DFT results

We ran r²SCAN on Tl9BiHTe6 (P1, #1) (spin polarization neglected) and found that its density is 8.43 g/cm³, its cohesive energy is 2.45 eV/atom and its states at Fermi level is 0.284 per eV per atom.
We ran r2SCAN+rVV10 on Mn(SO4)(SeO3) (P-3, #147) and found that its energy of formation is -1.3 eV per atom.
When the (100) surface of Ni3InN (Pm-3m) (sites: 1) is calculated with RPA, on RPBE's structures, the adsorption energy of H in the RPA is -0.07 eV.
When Hf2In2N (P-3m1, #164) is calculated with r²SCAN, the energy of formation is -0.9 eV per atom.
When Sr3Lu(BO3)3 (P63mc) is calculated with HSE06, the net moment is 0.0 μB per atom.
We ran r2SCAN0 on RbCa23Zr3TaO32 (Cm, #8) and found that its energy of formation is -3.3 eV per atom.
We ran r2SCAN+rVV10 on TlBaCaY(C2O4)4·8H2O (I-4, #82) and found that its net moment is 0.0 μB per atom.
We ran r2SCAN+rVV10 on AgHf3S6 (P-31m) and found that its density is 6.49 g/cm³, its energy above competing phases is 67 meV/atom, its cohesive energy is 5.73 eV/atom and its states at Fermi level is 0.30 per eV per atom.
We ran r2SCAN+rVV10 on Y4Ga2O9 (P21/c, #14) and found that its density is 5.09 g/cm³, its energy above competing phases is 39 meV/atom and its cohesive energy is 6.60 eV/atom.
We ran r2SCAN+rVV10 on Ta3MoS8 (P63/mmc, #194) (remark: the magnetic order is undecided) and found that its net moment is 0.0 μB per atom.
When CuNbO4 (I41md) is calculated with r²SCAN, the density is 5.66 g/cm³, the energy above competing phases is 99 meV/atom and the cohesive energy is 5.46 eV/atom.
When MnCo3Si4 (R3, #146) is calculated with r²SCAN, the shear modulus is 140 GPa and the Young's modulus is 349 GPa.
When SnGe2 (P-3m1, #164) is calculated with r²SCAN, the net moment is 0.0 μB per atom.
We ran r2SCAN+rVV10 on a (102)-oriented MgZnSn2As4 surface (I-4, #82) and found that its surface energy is 0.8 J/m².
When Si4ON4H2 (Cmc21) is calculated with r2SCAN+D4, the net moment is 0.0 μB per atom.
When the (110) surface of Li2MgCl4 (P4122) is calculated with r2SCAN+rVV10, the surface energy is 0.3 J/m².
We ran r²SCAN on GdWN3 (Pna21, #33) and found that its energy of formation is -1.2 eV per atom.
We ran r2SCAN+U on Lu6FeV5O24 (I-4m2, #119) and found that its density is 6.32 g/cm³ and its energy above competing phases is 38 meV/atom.
We ran r²SCAN on Sc2GaAlTe6 (P21/m, #11) and found that its shear modulus is 15 GPa and its Young's modulus is 37 GPa.
When RbIn2Te4 (Cmce, #64) is calculated with r2SCAN+rVV10, the shear modulus is 9 GPa and the Young's modulus is 23 GPa.
When CsNa2Ba2H5Br2 (I4/mmm, #139) is calculated with r²SCAN, the energy of formation is -1.0 eV per atom.
We ran r²SCAN on a (331)-oriented Sc2Ti2O7 surface (Fd-3m, #227) (remark: perhaps lowered by a distortion) and found that its surface energy is 1.0 J/m².
We ran r²SCAN on Ta3Re (Fm-3m) and found that its bulk modulus is 250 GPa.
We ran r²SCAN on NaLi5Nb2Si8O24 (P1) and found that its share of the equilibrium shape on its main form of face is 86 %.